Simulation summary

MACE-MPA-0 (machine-learned potential) gives tetragonal Ti3IrRh2 (P4/mmm, #123) a C44 of 51.58 GPa, a Poisson's ratio from the Hill-averaged bulk and shear moduli of 0.371, an isotropic aggregate VP of 5.166 km s⁻¹, a transverse elastic wave velocity in the polycrystal of 2.337 km s⁻¹ and a θD from elastic constants of 318.7 K.

MACE-MPA-0 (machine-learned potential) predicts that Cd2In2O5 (R3m) has a C44 of 23.86 GPa, a Poisson's ratio from the Hill-averaged bulk and shear moduli of 0.396, an isotropic aggregate VP of 4.853 km s⁻¹, a transverse elastic wave velocity in the polycrystal of 2.016 km s⁻¹ and a θD from elastic constants of 273.2 K.